With DFT (r2SCAN), we obtain for the (211) surface of Ba2LaGaTe3Se2 [Ima2] a surface energy of 0.39 J/m².
Calculations on orthorhombic In₁₈O₁₉ [Imm2, #44] (temperature: 900, bands: hse06, carriers: electrons, doping: 19) with strained cells' levels (r²SCAN, without spin-orbit coupling) yield an electrons' deformation potential of 6.8 eV.
Calculations on rhombohedral Ti₅Ge₂N₈ [R3̄m, #166] with DFT (r2SCAN) yield a contrast of the reflectance between polarisations at 800 nm of 8 points.
With DFT (r2SCAN), we obtain for the tetragonal Mn₂NiBe (111) surface [P4/nmm, #129] a work function of 4.19 eV.